DFT results

We ran optB88-vdW//rev-vdW-DF2 on CH₂CHCHC(a) → CHCHCHC(a) + H(a) on the Al-terminated (110) face of Al₃Ti (remark: not checked against measurements) and found that its reaction energy with each species adsorbed separately is 0.05 eV.

When an O atom (bonded to 4 In; 2.76 Å from the defect) at an O vacancy holding two H (charge 0; as two H on metals; the missing O was bonded to 4 In; nearest metals In at 2.2 Å, In at 2.2 Å, In at 2.2 Å, In at 2.3 Å and In at 3.7 Å) in amorphous mixed oxide of indium, gallium and zinc in the atomic proportions 4:1:1 is calculated with r2SCAN meta-GGA (remark: not checked against measurements; a learned potential made the glass; includes a lasting rearrangement of the glass; with the core hole its sign may differ), the initial-state oxygen 1s core-electron binding energy minus its mean value in the film without defects is -0.29 eV and the initial-state chemical shift of the O 1s XPS binding energy from the same atom's defect-free value is 0.17 eV.

We ran HSE06 on r2SCAN+rVV10 geometries on polar orthorhombic (Pca21) ZrO2 with Lu on 12.5% of the cation sites and Nb on 12.5% of the cation sites (stress-free, one quasi-random Zr24Lu4Nb4O64 cell, uniform polarization reversal with the polar and spacer layers swapping roles) (remark: not checked against measurements; may be too low, as this method's own top may lie elsewhere; another path to the same state is lower) and found that its transition-state energy for polarization switching, relative to the initial polar state is 26.0 meV per formula unit.

We ran RPBE//r2SCAN+rVV10 on the etch step (*Ge)(*GeCl)(*Si)SiCl + HCl(g) → (*Ge)(*GeCl)SiCl2 + *SiH (HCl breaking the Si-Si back bond) on (100)-(2×1) Si₀.₅Ge₀.₅ with one Cl on each dimer atom (simulation cell with a 1.22 nm² cross-section parallel to the surface) (remark: r2SCAN+rVV10 missed its lab check on barriers; one random arrangement of the alloy) and found that its intrinsic barrier from the adsorbed state is 2.19 eV, its transition-state energy vs. reactants at infinite separation is 2.26 eV, its reverse reaction barrier is 1.57 eV and its effective barrier, defined as the largest rise from any state to a later state is 2.26 eV.

We ran r2SCAN on r2SCAN+rVV10 geometries on a C atom (in C3H8HfN; bonded to 3 H and C) of the adsorbed product of the step O-H* + (O)2Hf(NEtMe)2* → (O)3Hf(NEtMe)* + HNEtMe (earlier: Hf(NEtMe)4 binds at O-H and loses NEtMe as HNEtMe, then the grafted group loses NEtMe as HNEtMe to another O-H) on hydroxyl-terminated α-Al₂O₃(0001) at a bridging OH coverage of 15.3 nm⁻² (0.73 nm⁻² coverage) (remark: the product may have lower forms) and found that its net Bader charge of the carbon atom in the ground state is 0.00 e, its final-state partial charge on C from Bader analysis, including the charge of the core hole is -1.12 e and its gain in QTAIM electron population of the adsorbate due to the core hole (exaggerates the charge transfer) is 0.12.

When the reaction OH* + H2 → H* + H2O on TiN(111) covered by a complete O layer continuing the N sublattice, with H on one third of the O atoms (cell footprint 0.93 nm²) is calculated with optB88-vdW//r2SCAN+rVV10 (remark: r2SCAN+rVV10 missed its lab check on barriers), the transition-state energy relative to the adsorbed state is 2.71 eV and the ETS − E(separated reactants) is 2.60 eV.

We ran HSE06 hybrid DFT on interstitial N₂ in amorphous Ga-Zn-O (Ga:Zn = 1:2) (cavity-adjacent site, molecular η¹-N₂ when q = 0, terminal N not metal-coordinated, bound N at r(Zn–N) = 2.47 Å, EC − EF = 0, relative to N₂(g)) (remark: a learned potential made the glass; not checked against measurements; without dispersion; one site in one model) and found that its formation energy in charge state 0 is 0.99 eV.

When the reaction butanal → butanal* (bound by its C and its O) on amorphous TiO2 with 4.1 OH per nm² (1.46 nm² cell) is calculated with HSE06-D3(BJ)//r2SCAN+rVV10 (remark: r2SCAN+rVV10 missed its lab check on barriers; one patch of a glass that a learned potential made), the transition-state energy relative to the adsorbed state is 0.54 eV and the ETS − E(separated reactants) is -0.69 eV.

We ran ωB97M-V//ωB97X-D3(BJ) on gaseous SnHBr2 (name: dibromohydridotin) (remark: not checked against measurements) and found that its first vertical ionization energy is 8.87 eV, its AIE is 7.96 eV, its vertical EA is 2.57 eV, its adiabatic electron affinity is 3.29 eV and its vertical electron detachment energy of the anion is 3.73 eV.

When AlBr* + H* → HBr* + Al* on Al₃Ta(110) (Al termination) is calculated with optB88-vdW//rev-vdW-DF2 (remark: the same calculation in rev-vdW-DF2 missed its lab check; the surface itself rearranges; only an estimate, as no saddle converged), the transition-state energy relative to the separately adsorbed reactants is 1.20 eV.

When an adatom of N on the S face on free-standing monolayer MoSSe (Janus 2H) is calculated with HSE06 hybrid DFT (remark: the same atoms are lower as another defect; such values missed their lab check), the (1+/0) donor level above the valence band is 0.75 eV, the (1+/0) donor level below the conduction band is 1.35 eV, the (+1/0) charge transition level relative to the vacuum level is -5.32 eV, the (0/1−) acceptor level above the valence band is 1.60 eV, the (0/1−) acceptor level below the conduction band is 0.50 eV and the (0/-1) charge transition level relative to the vacuum level is -4.46 eV.

We ran B3LYP-D4/C-PCM with 12 explicit outer waters on the uncharged aqueous species [Al(C₂H₃O₂)₃(H₂O)₃] (octahedral, singlet, ligand bound by 3 carboxyl O; ligand, in any protonation state: acetate) and found that its average Al–O bond distance for coordinated carboxy groups is 1.906 Å, its Al–water bond distance (avg.) is 1.925 Å, its nHB donated to outer-shell waters is 3 and its number of hydrogen bonds donated to the solute by outer-shell water molecules is 5.

We ran ωB97M-V/C-PCM//B3LYP-D4 with no outer waters on the aqueous equilibrium [HfCl2(H2O)5]²⁺ + Cl⁻ ⇌ [HfCl3(H2O)5]⁺ (remark: the same calculation in ωB97M-V/SMD missed its lab check) and found that its log₁₀ K_bind (25 °C) is 11.2.

When the reaction Co(acac)* + H* → Co* + Hacac* on Si-terminated CoSi2(111) (Hacac: acetylacetone (enol), acac: acetylacetonate) is calculated with optB88-vdW//rev-vdW-DF2 (remark: the same calculation in rev-vdW-DF2 missed its lab check), the transition-state energy relative to the separately adsorbed reactants is 1.05 eV.

We ran rev-vdW-DF2 on adsorbed CCCHO on Rh(211) and found that its closest C(ads)–Rh(surf) contact is 2.02 Å, its closest O(ads)–Rh(surf) contact is 2.13 Å, its largest C-C bond length inside the adsorbate is 1.44 Å, its adsorbate C–H bond length is 1.11 Å and its adsorbate C–O bond length is 1.26 Å.

We ran HSE06 hybrid DFT on the scandium–vacancy complex (Sc_{Ga}–Va_{Ga}) in GaN (net magnetization 2 μB (q = +1), 3 μB (q = 0)) (remark: may be a broken-symmetry spin state; the spin is unsure; the pair isn't bound at some charges; such values missed their lab check) and found that its E_rel (q = +1, from the q = 0 geometry) is 0.48 eV, its Huang–Rhys factor for lattice relaxation after the charge-state change 0 → +1, evaluated in charge state +1 is 12, its effective harmonic phonon energy of the q = +1 potential energy curve in the +1/0 configuration coordinate diagram is 33 meV, its E_rel (q = 0, from the q = +1 geometry) is 0.40 eV, its Huang–Rhys factor for lattice relaxation after the charge-state change +1 → 0, evaluated in charge state 0 is 9.6 and its effective harmonic phonon energy of the q = 0 potential energy curve in the +1/0 configuration coordinate diagram is 31 meV.

We ran HSE06 ΔSCF on r2SCAN+rVV10 geometries on a Sn atom (in a molecule with no bond to the surface; bonded to 4 N) of intact adsorbed Sn(NMe2)4 on hydroxylated α-cristobalite SiO₂(101) (single silanols, 4.9 OH/nm²) (0.61 nm⁻² coverage) (remark: its lab check passed, but had no case like this; its calibration, in a metal, may not carry over) and found that its binding energy Eb of the tin 3d5/2 level with respect to the vacuum level of the surface without adsorbates (calibrated to one measured line) is 492.87 eV.

We ran r2SCAN meta-GGA on an O atom (bonded to 2 Ga and 1 Zn; to 2 Ga and 2 Zn without the defect; 2.44 Å from the defect) at an O vacancy holding one H (charge -1; as H on metal; the missing O was bonded to 1 In, 1 Ga and 2 Zn; nearest metals Zn at 1.6 Å, In at 2.0 Å, In at 2.2 Å, Zn at 2.3 Å and Ga at 3.0 Å) in amorphous mixed oxide of indium, gallium and zinc in the atomic proportions 4:2:3 (remark: not checked against measurements; a learned potential made the glass; it may ionize in a larger cell; metals trap two of the electrons, and in HSE06 such forms are almost never as stable as charge +1; without the cell's charged background, about 0.2 eV higher per unit of positive charge; with the core hole its sign may differ) and found that its initial-state oxygen 1s core-electron binding energy minus its mean value in the film without defects is 0.23 eV and its initial-state chemical shift of the O 1s XPS binding energy from the same atom's defect-free value is -0.56 eV.

We ran r2SCAN meta-GGA on a Zn atom (bonded to 4 O; 3.53 Å from the defect) at an O vacancy holding one H (charge +1; as H on metal; the missing O was bonded to 1 In, 1 Ga and 1 Zn; nearest metals Ga at 1.8 Å, In at 2.3 Å, Zn at 2.6 Å, Ga at 3.3 Å and Zn at 3.5 Å) in amorphous mixed oxide of indium, gallium and zinc in the atomic proportions 2:1:1 (remark: such values missed their lab check; a learned potential made the glass) and found that its C_Q(⁶⁷Zn) is -37.9 MHz and its quadrupolar asymmetry parameter ηQ is 0.12.

When an isolated Mg⁰–Mo⁰ atom pair (best candidate found for the electronic ground state) is calculated with scalar-relativistic r2SCAN, the energy gap between the two lowest electronic configurations found at 0.2 Å is 0.72 eV, the energy gap between the two lowest electronic configurations found at 0.45 Å is 0.07 eV, the energy gap between the two lowest electronic configurations found at 0.5 Å is 0.84 eV, the energy gap between the two lowest electronic configurations found at 0.8 Å is 0.53 eV, the energy gap between the two lowest electronic configurations found at 1 Å is 0.89 eV and the energy gap between the two lowest electronic configurations found at 1.1 Å is 0.02 eV.

When the model's 17 O atoms bonded to two Hf and one Zr in the amorphous Hf0.5Zr0.5O2 in a stack of bilayer of a-Hf₀.₅Zr₀.₅O₂ on top of a-SiO₂ is calculated with PBEsol on HSE06 geometries (remark: atoms' shifts narrowly missed their lab check; one small model of the interface), the average initial-state O 1s core-level shift relative to the mean binding energy inside the amorphous Hf₀.₅Zr₀.₅O₂ is -0.09 eV, the minimum initial-state O 1s core-level shift relative to the mean line inside the amorphous Hf₀.₅Zr₀.₅O₂ is -0.41 eV and the highest initial-state O 1s CLS from the average line in the interior of the amorphous Hf₀.₅Zr₀.₅O₂ is 0.42 eV.

We ran r2SCAN on HSE06 geometries on iron substituting for hafnium in ordered Hf₀.₅Zr₀.₅O₂ (space group Pc) (polar orthorhombic phase, Hf and Zr in alternate (001) planes, charge +2, spin 2, about C1 symmetry, nucleus: Fe with 6 O at 1.79 to 1.94 Å, part of the defect and with the most spin) (remark: a lower, rearranged state exists; the ground state is unsure) and found that its net unpaired spin inside the atomic Voronoi polyhedron is 2.473 electrons.

We ran r2SCAN + harmonic transition-state theory on a Si dangling bond (backed by three Si, a model of the Pb1 centre) near the interface of SiO2 on Si(001) (model 3) (1.0 Å into the Si from interface 1, total charge 0, reaction: Si-H → bare Si + H in a nearby bond) (remark: one path at one site in one model; only H's modes are counted; no tunnelling; the same calculation in HSE06 missed its lab check) and found that its forward H/D kinetic isotope effect at 125 °C is 2.0, its forward H/D kinetic isotope effect at 400 °C is 1.7, its kr,H/kr,D at 125 °C is 1.7 and its kr,H/kr,D at 400 °C is 1.6.

When a Zn atom (bonded to 5 O; 2.54 Å from the defect) at an O vacancy holding two H (charge +2; as one H on metal and a hydroxyl; the missing O was bonded to 2 Ga and 1 Zn; nearest metals Ga at 1.8 Å, Zn at 1.9 Å, Ga at 2.4 Å, In at 2.8 Å and Zn at 3.6 Å) in melt-quenched amorphous InGaZnO₄ (quench rate 270 K/ps) is calculated with LAK on r2SCAN geometries (remark: such values missed their lab check; a learned potential made the glass; includes a lasting rearrangement of the glass), the C_Q(⁶⁷Zn) is -13.1 MHz.

We ran r2SCAN meta-GGA on F on O's site in amorphous In-Ga-Zn oxide (In:Ga:Zn = 3:1:1) (charge +1, as a fluoride ion, with F bonded to Ga at 1.90 Å, In at 2.18 Å, In at 2.53 Å) (remark: a learned potential made the glass) and found that its highest harmonic LVM wavenumber of the defect in a rigid host is 423 cm-1 and its Bader charge on that F atom is -0.78 e.

We ran r2SCAN meta-GGA on iridium substituting for silicon in β-Si₃N₄ and found that its Bader charge of the Ir atom in charge state +2 is 1.57 e, its Bader charge of the Ir atom in charge state +1 is 1.46 e, its Bader charge of the Ir atom in charge state 0 is 1.26 e, its Bader charge of the Ir atom in charge state -3 is -0.45 e, its Bader charge of the Ir atom in charge state -4 is -0.72 e and its Bader charge of the Ir atom in charge state -5 is -0.80 e.

We ran LAK on BaCu (space group P6₃/mmc) (r2SCAN-relaxed structure) (remark: without dispersion, so weakly bound layers or chains may lie too far apart) and found that its ballistic-limit conductance per cross-sectional area, current crossing the (0001) plane is 0.200 ×10¹⁵ S/m², its ballistic-limit conductance per cross-sectional area, current crossing the (101̄0) plane is 0.228 ×10¹⁵ S/m², its ballistic-limit conductance per cross-sectional area, current crossing the (112̄0) plane is 0.227 ×10¹⁵ S/m² and its ballistic-limit conductance per cross-sectional area, current crossing the (101̄1) plane is 0.235 ×10¹⁵ S/m².

When TS3 for Si–O cleavage by HF in the SiO₂ cluster model Si(OH)₃-OSiH₃ in aqueous solution (4 further explicit waters, etchant at 1 mol/L, associative path; at this point: Si-O breaks) is calculated with B3LYP-D4/C-PCM, the r(Si–O_leaving) is 2.183 Å and the imaginary frequency (absolute value) is 114 cm-1.

When the reaction Si2H6(g) → SiH3* + SiH3* (dissociative adsorption) at two neighbouring rebonded atoms at a step's foot (bare Si and bare Si) on H-covered Si(001)-(2×1) with rebonded SB step edges, apart from the reacting sites (cell cross-section 4.73 nm² parallel to the surface) is calculated with transition-state theory on HSE06-D3(BJ)//r2SCAN+rVV10 (remark: r2SCAN+rVV10 missed its lab check on barriers), the log10 of the rate in s⁻¹ per unoccupied site for gas-phase reactant at 1 Torr crossing the barrier at 400 °C is 4.3, the log10 of the rate in s⁻¹ per unoccupied site for gas-phase reactant at 1 Torr crossing the barrier at 600 °C is 3.9, the log10 of the rate in s⁻¹ per unoccupied site for gas-phase reactant at 1 Torr crossing the barrier at 800 °C is 3.7, the log10 of the rate in s⁻¹ per unoccupied site for gas-phase reactant at 1 Torr crossing the barrier at 1000 °C is 3.5, the lg(k/s⁻¹), adsorbed state → TS, at 400 °C is 10.1 and the lg(k/s⁻¹), adsorbed state → TS, at 600 °C is 10.5.

We ran harmonic transition-state theory on rev-vdW-DF2 on the surface reaction H₂* + Cl* → HCl* + H* on the Si-terminated TaSi₂(101̄2) surface (remark: this method missed its lab check on barriers) and found that its log10 of the forward rate constant in s⁻¹ at 200 °C, per site at unit coverages is -1.4, its log10 of the forward rate constant in s⁻¹ at 300 °C, per site at unit coverages is 0.5, its log10 of the forward rate constant in s⁻¹ at 400 °C, per site at unit coverages is 1.8 and its log10 kb (s⁻¹ per site, unit coverages) at 300 °C is 9.4.

When an O atom (bonded to 3 Al at 1.74 to 1.87 Å; 3.6 Å from the defect's centre; 2.9 Å into the amorphous Al2O3 from the interface at the Ga face (0001) of GaN) at an O vacancy (charge +2; 2.7 Å into the amorphous Al2O3 from the interface at the Ga face (0001) of GaN) in a stack of Al2O3 on GaN(0001) is calculated with HSE06 hybrid DFT (remark: one small model of the interface; the glass has partly ordered; includes a wider rearrangement of the stack; atoms move off their sites), the ground-state intrinsic atomic orbital charge q_IAO of O is -0.90 e.

When Mo at the Σ9 symmetric tilt boundary with GB plane (114) and tilt axis [11̄0] in bcc W (Γ = 1/0.85 atoms/nm²) is calculated with r2SCAN meta-GGA (remark: not checked against measurements), the free surface segregation energy E_seg (bulk W substitutional reference, most stable site on either fracture surface, exothermic negative) is -0.53 eV.